r2SCAN+U+rVV10 run on Cs2HgFeBr6 (I4/mmm) finished: saturation magnetization = 0.14 T
r2SCAN+U+rVV10 run on (O2)Mn2F9 (C2/c) finished: shear modulus μ = 16.1 GPa, Young's modulus of elasticity = 41.4 GPa, Poisson's ratio (μ) = 0.28, crystal density = 3.31 g/cc, bulk modulus −V(∂P/∂V) = 30.4 GPa, elastic anisotropy (universal index) = 1.2
r²SCAN run on Ti2Pd5Pt (Pbam) finished: calculated energy band gap = 0.00 eV
r²SCAN run on AgTiF6 (P-1) finished: magnetic moment per atom = 0.00 μB/atom